Within GGA-PBE, PbSiCSn (R3m) is found to have a density of states N(E) averaged over approximately E_F ± 0.2 eV of 0.299 states/eV per atom.